DFT results

According to rigid-ion Morse (force field), monoclinic Mg2SiGeO6 (Cm, no. 8) (remark: doubtful: it relaxed to a cell whose proportions differ from the given one's by over 8%) has a cell volume per atom of 10 Å³ per atom.

At the MACE-MPA-0 (machine-learned potential) level, LaYPd2In4 (Amm2) shows a cell volume per atom of 23 Å³ per atom.